Simulation summary

crystal & case & theory & remark & Fermi-referenced Ir 4f7/2 XPS binding energy calibrated to a single measured peak [eV] & ΔE_B(Ir 4f7/2) relative to the substrate line [eV] \\
\hline
pristine Ir(111) & surface Ir atom (bonded to 9 Ir, and to W of the adsorbate; level with the adsorbate-free surface's top heavy atom; one of 2 alike) beside reacted W(CO)6 (split into C4O4W (on Ir) and 2 × CO (on Ir)), adsorbate coverage of 0.98 per nm² & RPBE ΔSCF on r2SCAN+rVV10 geometries & its lab check passed, but had no case like this; other products may be lower & 60.37 & -0.44 \\